With LDA, we obtain for K₃H₃BrCl₂I₃ [#1] (remark: doubtful: it includes the strain energy of another functional's geometry) an enthalpy of mixing ΔH_mix from the Pm end members KHClI and KHBrI of 0.123 meV per atom.